LiMgH$_3$ [No. 161] by DFT-LDA => V/N 8.9 Å³/atom
Y$_2$NbVO$_8$ [No. 82] by r²SCAN => V/N 12.1 Å³/atom